DFT results

When Co6WTa in #187 is calculated with r2SCAN, the enthalpy of formation is 0.0 eV/atom.